{"formula": "substitutional Si on an Al site near the amorphous Al2O3/amorphous SiO2 interface", "case": "4.9 Å into the amorphous Al2O3 from interface 2, at a site bonded to 5 O", "xc": "HSE06 hybrid DFT", "remark": "one site in one model; a metastable level; the glass itself may hold the carrier; includes a wider rearrangement of the stack; this method missed its lab check", "E_t − E_v (+2/+1), a-Al2O3 [eV]": 0.07, "conduction band minimum of amorphous Al2O3 minus the (+2/+1) charge transition level [eV]": 5.37, "E_t − E_v (+2/+1), a-SiO2 [eV]": 0.56, "conduction band minimum of amorphous SiO2 minus the (+2/+1) charge transition level [eV]": 6.92, "E_t − E_v (+1/0), a-Al2O3 [eV]": 5.18, "conduction band minimum of amorphous Al2O3 minus the (+1/0) charge transition level [eV]": 0.25}